DFT results

Crystal; System; Method; Remark; Result
the Σ51 (772)[1-10] symmetric tilt grain boundary in bcc Ta; -; DFT-PBEsol; "not checked against measurements; may depend on the cell's size"; work of separation per unit area 4.32 J/m²
fcc-Cu(111)/H/fcc-Cu(111) with an interfacial H areal density of 12 nm⁻²; listed from the bottom up, close-packed rows parallel, the two leads aligned; DFT-r2SCAN; "this method missed its lab check; an idealized interface"; work of separation along the weakest cleavage plane 1.81 J/m²
Σ31 (7-32)[11-2] symmetric tilt grain boundary in CsCl-type RuAl; -; RPBE; not checked against measurements; work of separation per unit area 3.20 J/m²
the Σ3 (55-4)/(-1-18)[1-10] asymmetric tilt grain boundary in fcc Al; -; RPBE; not checked against measurements; work of separation per unit area 1.32 J/m²
the Σ17 (410)[001] symmetric tilt grain boundary in CsCl-type RhAl; -; DFT-PBEsol; not checked against measurements; work of separation per unit area 3.91 J/m²
Σ3 [1-10]((11 11 -1)/(115)) asymmetric tilt GB of fcc Ir; -; DFT-PBEsol; not checked against measurements; work of separation per unit area 5.76 J/m²
the Σ13 (320)[001] symmetric tilt grain boundary in rock-salt TiC; -; DFT-r2SCAN; not checked against measurements; work of separation per unit area 2.97 J/m²
Σ11 (7 7 10)/(1 1 14)[1-10] asymmetric tilt grain boundary in bcc W; -; DFT-PBEsol; not checked against measurements; work of separation per unit area 5.54 J/m²
fcc Rh Σ59(553)/[1-10] symmetric tilt boundary; -; RPBE; not checked against measurements; work of separation per unit area 2.86 J/m²
(31-43) TB in h.c.p. Hf; -; RPBE; "not checked against measurements; may depend on the cell's size; the boundary is a wide layer"; work of separation per unit area 2.71 J/m²
the Ir2Si-terminated MnP-type IrSi(101) / 7.3 Cl atoms per nm² / Ir2Si-terminated MnP-type IrSi(101) junction; listed from the bottom up, close-packed rows parallel, the two leads twinned; DFT-PBEsol; "the same calculation in r2SCAN missed its lab check; an idealized interface; the parted faces rebuild"; work of separation along the weakest cleavage plane 0.70 J/m²
beta-Sn [1-10](114) STGB; -; DFT-r2SCAN; "not checked against measurements; r2SCAN puts another bulk phase lower; a lower structure may exist; may depend on the cell's size"; work of separation per unit area 0.70 J/m²
the (211) twin boundary in monoclinic HfO2; -; DFT-HSE06; "not checked against measurements; may depend on the cell's size"; work of separation per unit area 1.85 J/m²
the Σ51 (117)[1-10] symmetric tilt grain boundary in rock-salt MgO; -; DFT-r2SCAN; not checked against measurements; work of separation per unit area 1.20 J/m²
hcp Ru (40-41)[1-210] symmetric tilt grain boundary; -; DFT-r2SCAN; not checked against measurements; work of separation per unit area 4.86 J/m²
(112)[1-10] symmetrical tilt grain boundary in TiO2 with the rutile structure; -; DFT-r2SCAN; "not checked against measurements; may depend on the cell's size; the cut leaves faces that lie above the crystal's plain ones"; work of separation per unit area 2.42 J/m²